crystal; system; method; remark; result
amorphous InGaZnO_x (In/Ga/Zn molar ratio 1/4/1); Ga atom (bonded to 5 O at 1.88 to 2.11 Å), defect-free, melt-quenched sample 7; r2SCAN; "such values missed their lab check; a learned potential made the glass"; "⁷¹Ga quadrupole coupling C_Q (eQV_zz/h) -7.7 MHz; ηQ 0.58"
amorphous oxide of In and Ga in the atomic ratio 2:1; Ga atom (bonded to 5 O at 1.86 to 2.35 Å), defect-free, melt-quenched sample 7; HSE06 on r2SCAN geometries; "such values missed their lab check; a learned potential made the glass"; ⁷¹Ga quadrupole coupling C_Q (eQV_zz/h) 20.2 MHz